Simulation summary

| Compound | Symmetry | System | Functional | Computed band gap [eV] | experiment |
|---|---|---|---|---|---|
| HfSiO4 | I41/amd | - | WC | 5.0 | HfSiO4 (amorphous): band gap = 6.0 eV |
| Ni₃Al₄(110) slab | #12 | thickness t = 3.6 Å | PBEsol | 0.0 | - |